With HSE06 on r²SCAN+rVV10 geometries, we obtain for zinc blende AlN with Ca on 8.33% of the cation sites and Ti on 8.33% of the cation sites (stress-free, one quasi-random Al40Ca4Ti4N48 cell) (remark: this method missed its lab check) a computed band gap (counting any defect levels) of 2.8 eV.